Calculated properties

* Ru–ring bond cleavage in adsorbed Ru(cyclo[C(CH2CH2)CHCHCHCHCH]) on Ru(10-15), giving Ru* and cyclo[C(CH2CH2)CHCHCHCHCH]*: optB88-vdW//rev-vdW-DF2 (remark: the same calculation in rev-vdW-DF2 missed its lab check; the barrier may be too low, as DFT didn't follow the whole path) reaction barrier measured from the adsorbed reactant 1.04 eV
* *SiH3Br → *SiH2Br + *H over Mo(111): optB88-vdW//rev-vdW-DF2 (remark: the same calculation in rev-vdW-DF2 missed its lab check; it probably has a faster way to split) reaction barrier measured from the adsorbed reactant 0.02 eV, saddle-point energy with respect to the gaseous reactant -1.98 eV